{"formula": "N vacancy near the Si3N4/GaN interface, polar faces of GaN", "case": "depth 4.0 Å in a-Si3N4 from interface 2 with the N face (000-1) of GaN, site with 3 Si neighbours", "xc": "DFT-HSE06", "remark": "one site in one model; not converged with the cell's size; this method missed its lab check", "U_eff (q = +2) [eV]": -1.21}
{"formula": "O-site N in amorphous In-Zn mixed oxide ([In]:[Zn] = 1:5)", "case": "O site, originally CN = 4 with r(O–Zn) = 1.95, 1.96, 1.96, 2.01 Å", "xc": "DD-PBE0", "remark": "a learned potential made the glass; not checked against measurements, and a related check on crystals missed; a single hole may be bound too weakly; one site in one model", "effective Hubbard correlation energy U of the defect [eV]": -0.46}
{"formula": "self-trapped holes (a peroxide at charge +2) in amorphous In-Ga oxide (In:Ga = 2:1)", "case": "on atoms within a few Å of an O site at the top of the valence band, originally bonded to In at 2.14 Å, In at 2.19 Å, In at 2.20 Å, In at 2.27 Å", "xc": "DFT-r2SCAN", "remark": "a learned potential made the glass; not checked against measurements, and a related check on crystals missed; a single hole may be bound too weakly; one site in one model", "effective Hubbard correlation energy U of the defect [eV]": -0.44}
{"formula": "interstitial O in amorphous Ga2O3", "case": "at a site where it rests at charge 0 as a peroxide ion, with O bonded to Ga at 1.97 Å, Ga at 1.98 Å, and O bonded to Ga at 1.94 Å, Ga at 1.95 Å", "xc": "DFT-r2SCAN", "remark": "a learned potential made the glass; not checked against measurements, and a related check on crystals missed; a single hole may be bound too weakly; one site in one model", "effective Hubbard correlation energy U of the defect [eV]": -0.17}
{"formula": "an O vacancy near the interface of amorphous HfO2 on amorphous InGaZnO4", "case": "4.0 Å into the amorphous InGaZnO4 from interface 1, at a site bonded to 3 Ga", "xc": "HISS", "remark": "one site in one model; includes a wider rearrangement of the stack; not converged with the cell's size; a lower structure may be missing; the same calculation in HSE06 missed its lab check", "U_eff (q = +1) [eV]": -1.60}
{"formula": "interstitial H near the interface of GeO2 on Ge(001)", "case": "6.3 Å into the Ge from interface 1, bonded to 2 Ge at charge +1, bonded to 1 Ge at charge -1", "xc": "HISS", "remark": "one site in one model; its depth differs with its charge; the same calculation in HSE06 missed its lab check", "U_eff (q = 0) [eV]": -0.55}
{"formula": "oxygen vacancy near the interface of silicon (110) with SiO2", "case": "at a depth of 0.2 Å in amorphous SiO2 from interface 1, 2-fold coordinated by Si", "xc": "DFT-r2SCAN", "remark": "one site in one model; not converged with the cell's size; the same calculation in HSE06 missed its lab check", "U_eff (q = +1) [eV]": -1.59}
{"formula": "self-trapped holes (a peroxide at charge +2) in amorphous In-Ga-Zn oxide (In:Ga:Zn = 1:3:2)", "case": "on atoms within a few Å of an O site at the top of the valence band, originally bonded to Zn at 1.93 Å, Zn at 2.07 Å, In at 2.09 Å, Zn at 2.14 Å", "xc": "HISS", "remark": "a learned potential made the glass; not checked against measurements, and a related check on crystals missed; a single hole may be bound too weakly; one site in one model", "effective Hubbard correlation energy U of the defect [eV]": -0.93}
{"formula": "single oxygen vacancy near the interface between (100)-oriented orthorhombic Hf0.5Zr0.5O2 and the amorphous SiO2 beneath it", "case": "5.7 Å into orthorhombic Hf0.5Zr0.5O2 from interface 2, site bonded to 2 Hf + 1 Zr", "xc": "DFT-HSE06", "remark": "one site in one model; this method missed its lab check", "U_eff (q = -1) [eV]": -0.13}
{"formula": "oxygen interstitial (O_i) in amorphous In-Ga oxide with In:Ga = 1:2", "case": "site with a peroxide configuration at q = 0, O–Ga and O–In bonds of 1.95 and 2.25 Å on one O and 1.97 and 2.30 Å on the other, respectively", "xc": "HISS", "remark": "a learned potential made the glass; not checked against measurements, and a related check on crystals missed; a single hole may be bound too weakly; one site in one model; includes a lasting rearrangement of the glass; a lower form of another sort isn't counted", "effective Hubbard correlation energy U of the defect [eV]": -1.07}
{"formula": "O_i near the a-SiO2/a-InGaZnO4 interface", "case": "3.0 Å from interface 2 in a-InGaZnO4, coordinated by 1 In and 1 O in the +1 charge state and by 3 In in the -2 charge state", "xc": "HISS", "remark": "one site in one model; includes a wider rearrangement of the stack; not converged with the cell's size; its depth differs with its charge; the same calculation in HSE06 missed its lab check", "U_eff (q = -1) [eV]": -1.75}
{"formula": "self-trapped holes (a peroxide at charge +2) in amorphous In-Ga-Zn oxide (In:Ga:Zn = 2:3:1)", "case": "on atoms within a few Å of an O site at the top of the valence band, originally bonded to Ga at 1.90 Å, Zn at 1.96 Å, In at 2.09 Å", "xc": "HISS", "remark": "a learned potential made the glass; not checked against measurements, and a related check on crystals missed; a single hole may be bound too weakly; one site in one model", "effective Hubbard correlation energy U of the defect [eV]": -0.43}
{"formula": "O-vacancy defect near the interface of an amorphous ZrO2 film on amorphous Al2O3", "case": "at a depth of 4.2 Å in amorphous Al2O3 from interface 2, 3-fold coordinated by Al", "xc": "TASK", "remark": "one site in one model; includes a wider rearrangement of the stack; a lower structure may be missing; the same calculation in HSE06 missed its lab check", "U_eff (q = +1) [eV]": -1.71}
{"formula": "O_i near the a-HfO2/a-In3GaZn2O8 interface", "case": "1.8 Å into the amorphous In3GaZn2O8 from interface 1, bonded to 1 Hf + 1 O at charge +2, bonded to 1 Hf + 2 Zn at charge -2", "xc": "DFT-r2SCAN", "remark": "one site in one model; its depth differs with its charge; the same calculation in HSE06 missed its lab check", "U_eff (q = +1) [eV]": -0.07, "U_eff (q = 0) [eV]": 1.12, "U_eff (q = -1) [eV]": -0.33}
{"formula": "interstitial molecular O2 in amorphous InGaZnO4", "case": "void-adjacent site where it sits as triplet O2 in charge state 0, neither O bonded to a metal", "xc": "DFT-r2SCAN", "remark": "a learned potential made the glass; not checked against measurements, and a related check on crystals missed; one site in one model", "effective Hubbard correlation energy U of the defect [eV]": 0.84}
{"formula": "O-site N in amorphous In-Ga mixed oxide ([In]:[Ga] = 1:1)", "case": "arithmetic mean of 3 sites, each with 2 In and 1 Ga adjacent to the replaced O atom", "xc": "DFT-HSE06", "remark": "a learned potential made the glass; not checked against measurements, and a related check on crystals missed; a single hole may be bound too weakly", "effective Hubbard correlation energy U of the defect [eV]": 0.47}